DFT results

DFT-r2SCAN gives TaRh2Ir (P4/mmm) a N(E_F) with SOC of 0.39 per eV per atom and a cohesive energy including spin-orbit coupling of 6.79 eV per atom.

DFT-r2SCAN predicts that tetragonal Ca2Ir4P3Zn (P-4m2, #115) has a N(E_F) with SOC of 0.30 per eV per atom and a cohesive energy including spin-orbit coupling of 4.97 eV per atom.

DFT-r2SCAN gives orthorhombic Nb12Pt3Rh (Pmmm, #47) a N(E_F) with SOC of 1.02 per eV per atom and a cohesive energy including spin-orbit coupling of 6.49 eV per atom.

DFT-r2SCAN predicts that tetragonal Mg2Ru2Sn (P4/mbm, #127) has a N(E_F) with SOC of 0.58 per eV per atom.

DFT-r2SCAN gives hexagonal GeHf6Sn2 (P-62m, #189) a N(E_F) with SOC of 0.34 per eV per atom.

r2SCAN+rVV10 predicts that CaLa2SbN (P4/mmm) has a N(E_F) with SOC of 0.62 per eV per atom.

DFT-r2SCAN predicts that Nb4SnB2S (P-6m2) has a N(E_F) with SOC of 0.37 per eV per atom.

r2SCAN+rVV10 gives orthorhombic IrLa4S3 (Cmmm, #65) a N(E_F) with SOC of 0.61 per eV per atom and a cohesive energy including spin-orbit coupling of 6.07 eV per atom.

DFT-r2SCAN gives CuAuSe4 (P2/c) a N(E_F) with SOC of 0.016 per eV per atom.

DFT-r2SCAN gives rhombohedral CoCuTe6 (R-3, #148) a N(E_F) with SOC of 0.54 per eV per atom.

DFT-r2SCAN predicts that hexagonal Cu2LiSn (P63/mmc, #194) has a N(E_F) with SOC of 0.21 per eV per atom.

DFT-r2SCAN predicts that WRu4Ga3 (R-3m) has a N(E_F) with SOC of 0.31 per eV per atom.